* Zr4PtGa (space group #124), (111)-oriented surface: DFT (r2SCAN) E_vac − EF 3.83 eV
* K2Zr(BO3)2 (space group R-3m): DFT (r2SCAN) total magnetic moment per atom 0.00 μ_B/atom
* Ge13Sb13OTe32 (space group #1), spin polarization neglected: r²SCAN+rVV10 calculated VBM–CBM gap 0.00 eV
* ThPt2Al (space group P63/mmc), no spin: DFT (r2SCAN) theoretical density 13.42 g/cm³, atomization energy per atom 6.47 eV atom⁻¹, D(EF) 0.603 per eV per atom
* CsHgBr2Cl (space group P4/mmm): DFT (r2SCAN) modulus of rigidity (G) 12 GPa, Young's modulus 31 GPa
* Ca16CrMo15O48 (space group #2): r²SCAN+U bulk modulus B0 180 GPa
* Dy2AuZn16 (space group #160), (10-11)-oriented surface: DFT (r2SCAN) surface energy γ 1.25 J/m²
* Ti8Rh7Al15 (space group #44), (100)-oriented surface: DFT (r2SCAN) surface energy γ 2.07 J/m²
* Ta6SnSb (space group Pm-3): DFT (r2SCAN) V/N 18.4 Å3/atom
* LaBi3O4Br4 (space group #38), (001)-oriented surface: the study of adsorption in HSE06 (starting from r²SCAN+rVV10's structures) (remark: on one of two sides that nearly tie) HSE06 adsorption energy of CO -0.10 eV
* Ag2MgGeO4 (space group #7), neutral O monovacancy, O-rich: DFT (r2SCAN) E_form 3.15 eV
* Zr4Ni2N (space group #227): DFT-PBEsol total magnetic moment per atom 0.00 μ_B/atom
* VTeS (space group C2/m): r²SCAN+rVV10 enthalpy of formation -0.80 eV atom⁻¹
* Th2Cu2Tl (space group #65): DFT (r2SCAN) total magnetic moment per atom 0.00 μ_B/atom
* Y3PtO (space group #63): r²SCAN+rVV10 V/N 20.4 Å3/atom
* ZnIn2SnAs4 (space group #121), As-on-In antisite: the study of a defect in DD-RSH-CAM (with r²SCAN+rVV10's lattice and size correction) depth of the defect donor level below the conduction band edge (DD-RSH-CAM functional) 0.03 eV, distance of the deepest charge transition level from the closer band edge, calculated with DD-RSH-CAM 0.35 eV
* ZnBeGe2N4 (space group #31): hybrid DFT (HSE06) V/N 10.2 Å3/atom
* CaAcZn2 (space group Fm-3m), (321) surface: DFT (r2SCAN) (remark: perhaps lowered by a distortion) surface energy γ 0.84 J/m²
* chalcopyrite magnesium silicon arsenide, (110)-oriented surface: RPBE non-dissociative NH3 adsorption energy with the RPBE functional -0.95 eV
* CdGeN2 (space group Pna21), (120) surface: r²SCAN+rVV10 surface energy γ 1.86 J/m²
* zinc-blende AlP (space group F-43m): DFT (r2SCAN) bulk modulus B0 90 GPa; vs experiment: bulk modulus 95 GPa
* Ce3Rh4Si4 (space group #71): DFT (r2SCAN) V/N 18.7 Å3/atom
* Ag8IrV7F48 (space group #2): DFT (r2SCAN) bulk modulus B0 17 GPa
* ordered Sr3Ta0.125Nb1.875O8 (space group #160): DFT (r2SCAN) enthalpy of formation -3.15 eV atom⁻¹